Computed values

Task: estimate the PBE+D3(BJ) result for a sheet of In2SeS (P3m1) (3 layers).
Answer: cleavage energy E_cl 0.30 J m⁻²